DFT results

| Compound | Case | Functional | Remark | Energy barrier from the adsorbed reactants to the transition state [eV] | ΔETS vs. isolated reactants [eV] | Reverse barrier from the adsorbed products [eV] | Maximum energy increase from any state to any later state along the reaction path, counting desorption [eV] |
|---|---|---|---|---|---|---|---|
| low-cristobalite SiO2(101) carrying 4.9 single silanol (≡Si–OH) sites per nm² | etch step (*O)SiF3 + PF5(g) → *OPF4 + SiF4(g) (PF5 breaking the last Si-O back bond; once the site has reacted with 2 HF), 1.63 nm² supercell | rev-vdW-DF2//r²SCAN+rVV10 | r2SCAN+rVV10 missed its lab check on barriers | 1.81 | 1.55 | 1.92 | 1.81 |